Computed values

* Hf0.5Zr0.5O2, tetragonal, S.G. P42/nmc, cation sites 3.12% Al and 3.12% P, fully relaxed Hf15Zr15AlPO64 supercell, one special quasi-random structure: HSE06 on r2SCAN+rVV10 geometries (remark: the same calculation in r2SCAN+rVV10 missed its lab check; the tetragonal cell is distorted, and is tetragonal only on average) relative energy (polar Pca2_1 phase = 0) -24.7 meV per formula unit